At the r2SCAN level, an O atom (bonded to 2 In and 2 Ga; 3.71 Å from the defect) at an O vacancy (charge 0; the missing O was bonded to 3 In and 1 Zn; nearest metals In at 1.9 Å, In at 2.2 Å, Zn at 2.3 Å, In at 2.3 Å and Zn at 3.2 Å) in amorphous mixed oxide of indium, gallium and zinc in the atomic proportions 4:2:3 (remark: such values missed their lab check; a learned potential made the glass; it may ionize in a larger cell) shows a quadrupole coupling C_Q of ¹⁷O of 3.71 MHz and a field-gradient asymmetry η of 0.26.

According to RPBE//r²SCAN+rVV10, the reaction O-H* + SiMe3(NMe2) → O-SiMe3* + HNMe2 (first ligand exchange) on amorphous HfO2 with 6.7 OH per nm² (1.19 nm² cell) (remark: not checked against measurements; one patch of a glass that a learned potential made) has an adsorption energy before reaction (negative if bound) of 0.28 eV, a reaction energy (from the separated reactants to the separated products) of -0.37 eV, a reaction energy (from the separated reactants to the separated products, at the best site found) of -0.56 eV, a reaction energy (from the separated reactants to the adsorbed products, before desorption) of 0.07 eV and a desorption energy of the gaseous product of -0.44 eV.

At the r²SCAN+rVV10 level, a hydroxylated bixbyite In2O3(111) slab with 3.4 OH_br per nm² plus 3.4 adsorbed HCl per nm² (lateral cell area of 1.78 nm²) (remark: a rebuilt layer, which a real surface needn't reach; from a provisional projection) shows a mean ICOHP of the intact back bonds to In before the modification (surface O bonded to 1 H of the added atoms) of -3.93 eV and a mean ICOHP of the intact back bonds to In after the modification (surface O bonded to 1 H of the added atoms) of -2.85 eV.

At the DD-r²SCAN level, N(Si) in β-Si3N4 (No. 176) (total spin moment of 1 μB in the -2 charge state and 0 μB in the -3 charge state) shows a mass-weighted displacement ΔQ between the charge states (-2/-3) of 2.69 amu^½ Å and a largest displacement of an atom between the charge states (-2/-3) of 0.49 Å.

At the PBE0-D3(BJ)/SMD//B3LYP-D4 level, the splitting of the germanium model compound GeH2F-GeH3 at the Ge-Ge bond by the OH⁻ anion in water (extra explicit waters: 3, etchant: 1 M, mechanism: associative) (remark: this method missed its lab check; no saddle was found, so a constrained structure stands in for it; in ωB97M-V/SMD it lies below a neighboring minimum, so is no barrier from that side) shows a Gibbs energy of the first transition state relative to the separated reactants (Ge-O forms, 25 °C) of 31.0 kJ/mol.

According to r²SCAN+rVV10, lone bismuth adatom on suspended monolayer 1H-MoS2 with one Mo and three of its coordinating S atoms missing, cut from the upper surface (remark: not checked against measurements; leaving the opening costs more) has a barrier to pass through the sheet from where it lands (from above) of 1.68 eV and a barrier to pass through the sheet from where it lands (from below) of 1.61 eV.

According to r²SCAN on a learned potential's geometries, an added chlorine atom in amorphous Ti42Si8N50 (results from individual cells averaged) (remark: a learned potential made the glass) has a mean hop length along the easiest endless path of 1.4 Å.

According to LAK on r²SCAN geometries, an O atom (neighbours Zn at 1.92 Å (which has 4 O), Ga at 2.12 Å (4 O), In at 2.15 Å (6 O), In at 2.25 Å (6 O); 2.8 Å from the defect) at an O vacancy (charge +1; the missing O was bonded to 1 In and 2 Ga; nearest metals Ga at 1.9 Å, In at 2.6 Å, Ga at 2.8 Å, In at 3.2 Å and Ga at 3.5 Å) in amorphous mixed oxide of indium, gallium and zinc in the atomic proportions 2:3:1 (remark: not checked against measurements; a learned potential made the glass; it may ionize in a larger cell; this form is never the stable one in HSE06) has an isotropic ¹⁷O hyperfine coupling of -87.0 MHz, a principal ¹⁷O hyperfine value (smallest in size) of -81.0 MHz, a principal ¹⁷O hyperfine value (middle in size) of -82.0 MHz and a principal ¹⁷O hyperfine value (largest in size) of -97.0 MHz.

According to ωB97M-V//r²SCAN+rVV10, the etch step (*Si)2Si(OH)2 + HF(g) → (*Si)SiF(OH)2 + *SiH (HF breaking the Si-Si back bond; once the site has reacted with 1 H2O) on (111) surface of silicon with one H atop every top-layer Si atom (lateral cell area of 1.15 nm²) (remark: not checked against measurements) has an adsorption energy before reaction (negative if bound) of -0.47 eV and a reaction energy (from the separated reactants to the product) of -1.25 eV.

According to r2SCAN, an O atom (neighbours Zn at 1.93 Å (which has 4 O), Ga at 1.96 Å (4 O), Zn at 2.04 Å (4 O), Zn at 2.19 Å (5 O); 3.26 Å from the defect) at an O vacancy (charge +1; the missing O was bonded to 1 Ga and 2 Zn; nearest metals Zn at 1.5 Å, Ga at 2.0 Å, Zn at 2.8 Å, Ga at 3.0 Å and Zn at 3.1 Å) in amorphous Ga-Zn oxide (Ga:Zn = 2:1) (remark: not checked against measurements; a learned potential made the glass; this form is never the stable one in HSE06) has an isotropic ¹⁷O hyperfine coupling of -33.3 MHz, a principal ¹⁷O hyperfine value (smallest in size) of -22.1 MHz, a principal ¹⁷O hyperfine value (middle in size) of -22.1 MHz and a principal ¹⁷O hyperfine value (largest in size) of -55.7 MHz.

At the PW6B95-D3(BJ)//ωB97X-D3(BJ) level, Ir(CH2CHCH2)(CO)3 + BH3 → IrH(CO)3 + BH2CH2CHCH2 (gas-phase ligand exchange) (remark: not checked against measurements; a lower saddle may exist) shows an activation enthalpy at 298 K (from separated reactants, singlet path) of 26.5 kJ/mol.

At the r²SCAN+rVV10 level, TiO2:Al,F (rutile, 1 Al_Ti + 1 F_O in 8 f.u.) (minimum-energy configuration among those examined, no residual stress, sp. gr. Cm) (remark: not checked against measurements) shows a share of O in the valence band edge of 0.96, a share of Ti in the conduction band edge of 0.93 and a share of O in the conduction band edge of 0.06.

According to r²SCAN-D4//ωB97X-D3(BJ), the gas-phase dissociative ionization e⁻ + Ti(OMe)4(OH2) → Ti(OMe)4⁺ + H2O + 2 e⁻ (remark: not checked against measurements) has a thermochemical threshold energy at 0 K of 8.91 eV.

At the PBE0-D4//rev-vdW-DF2 level, gaseous RhF5 in the saturated vapor over solid Rh4F20 (P21/c molecular crystal with 2 formula units in the primitive unit cell) (remark: the same calculation in rev-vdW-DF2 missed its lab check on differences between like compounds; melting and decomposition are ignored; the crystal's vibrations may need more k-points; a free molecule has an imaginary mode; a free molecule's electronic state is unsure) shows a mole fraction (at the temperature where the vapor pressure is 1 Torr) of 4.9e-11.

According to scalar-relativistic r²SCAN, a free pair of neutral vanadium and zirconium atoms (lowest electronic state found, unrestricted calculation) has a net number of unpaired spins (0.6 Å apart) of 1, a net number of unpaired spins (0.7 Å apart) of 1, a net number of unpaired spins (0.8 Å apart) of 1, a net number of unpaired spins (0.9 Å apart) of 1, a net number of unpaired spins (1 Å apart) of 1 and a net number of unpaired spins (1.1 Å apart) of 1.

According to r²SCAN+rVV10, wurtzite GaN with F replacing N at the 180° domain wall on (10-10) (IDB* boundary (zigzag), defect carrying charge +2, sheet density of one defect per 99 Å², wall translated with a flat profile) (remark: not checked against measurements; uncorrected for its images' field, which can attract the wall) has a barrier for the wall to step through the defect (easier direction) of 2.803 eV, a barrier for the wall to step through the defect (harder direction) of 3.399 eV, a highest overall climb for the wall to pass the defect (easier direction) of 3.817 eV and a highest overall climb for the wall to pass the defect (harder direction) of 3.870 eV.

At the transition-state theory on r²SCAN+rVV10 level, a single iridium adatom at an A-type step, with its square microfacet, on Cu(111) (remark: this method missed its lab check on barriers; the adatom is metastable, as it's lower once it enters or rearranges the surface) shows a rate per path of hopping on the terrace (25 °C) of 1e+10 s⁻¹, a rate per path of hopping on the terrace (100 °C) of 2.9e+10 s⁻¹ and a rate per path of hopping on the terrace (250 °C) of 9.8e+10 s⁻¹.

According to RPBE//r²SCAN+rVV10, the reaction Be (adatom) + Ga (top layer) → Be (top layer) + Ga (adatom) (an adatom's exchange into the top layer) on clean GaN(11-20) (1.14 nm² cell) (remark: not checked against measurements) has an activation barrier of 0.61 eV and a reverse barrier of 2.63 eV.

According to HSE06, Ti(Nb) in B-Nb2O5 (remark: less sure for a partly filled d or f shell; the host's gap is unsure; this method missed its lab check) has a transition level above valence band (+3/+2) of 0.97 eV, a transition level below conduction band (+3/+2) of 3.20 eV, a transition level above valence band (+2/-1) of 1.25 eV and a transition level below conduction band (+2/-1) of 2.92 eV.

At the ωB97M-V//ωB97X-D3(BJ) level, the gas-phase dissociation HfF4(OMe2)⁺ (in loosely held pieces) → HfF4⁺ + Me2O (remark: not checked against measurements) shows a dissociation energy at 0 K of 4.56 eV.

According to optB88-vdW//rev-vdW-DF2, H2 on F-precovered Ir(111) (7.8 F/nm²) (simulation cell of 1.03 nm² in the surface plane) (remark: the same calculation in rev-vdW-DF2 missed its lab check on clean surfaces; an adsorbed state may be short-lived; it binds differently on the clean surface) has a change in adsorption energy from the clean surface (positive if weaker) of -0.59 eV.

At the ωB97M-V/C-PCM//B3LYP-D4 level, the splitting of VO(OH)2-OVO(OH)2 (V2O5 model cluster) at the V–O bond by H2O2 (its O–O bond remaining unbroken) under aqueous conditions (extra explicit waters: 3, etchant: 1 M, path: new group binds to the metal first) (remark: this method missed its lab check; includes the metal's uptake of water; the metal may hold too few waters; forms with a further bridge, which can be much lower, were left out) shows a Gibbs energy of the fourth transition state relative to the separated reactants (H transfer, 25 °C) of 41.7 kJ/mol, a Gibbs energy of the fourth intermediate relative to the separated reactants (with the bond whole and a new group other than water on the metal, 25 °C) of 29.8 kJ/mol, a Gibbs energy of the fifth transition state relative to the separated reactants (V-O breaks, 25 °C) of 50.9 kJ/mol and a Gibbs energy of the product complex relative to the separated reactants (25 °C) of 28.9 kJ/mol.

At the ωB97M-V//ωB97X-D3(BJ) level, gaseous Ta(SH)⁻ (anion of: (sulfanyl)tantalum) shows a ground-state spin multiplicity of 4.

At the transition-state theory on r²SCAN+rVV10 level, one CO molecule in CH2-bridged OSG (SiCOH) with CH2 at 25% of the bridging sites (modeled as Si32C16O48H32) (passing through a ring of 8 Si, 2 C and 6 O at one cell's bottleneck, centered 2.13 Å from the nearest atom of the glass before gas insertion, closest approach O to H 2.21 Å) (remark: not checked against measurements; the glass is a bond-switching model; uncertain by an order of magnitude or more; a real film may be far more permeable) shows a log10 of the permeability in mol/(m s Pa) (that cell's, dilute gas, 25 °C) of -29.8, a log10 of the permeability in mol/(m s Pa) (that cell's, dilute gas, 200 °C) of -24.6 and a log10 of the permeability in mol/(m s Pa) (that cell's, dilute gas, 400 °C) of -21.8.